Q: What does r²SCAN+rVV10 give for the etch step (*Si)(*SiH)SiF2 + HCl(g) → (*Si)SiClF2 + *SiH2 (HCl breaking the Si-Si chain bond; once the site has reacted with 1 HF) on (110)-oriented silicon in which every top surface atom carries one H atom (cell area 1.25 nm²) (remark: its k-points omit Γ, so the gap may be too wide)?
A: The highest occupied level of the slab (before the step, relative to vacuum) is -5.50 eV and the lowest unoccupied level of the slab (before the step, relative to vacuum) is -3.45 eV.

Task: estimate the HSE06//r²SCAN+rVV10 result for α-quartz SiO₂(0001) with 9.7 OH per nm² before adsorption, all in geminal Si(OH)2 pairs, after taking up 0.7 HF per nm² (1.44 nm² supercell).
Answer: highest occupied level of the slab (relative to vacuum) -9.00 eV and lowest unoccupied level of the slab (relative to vacuum) -1.40 eV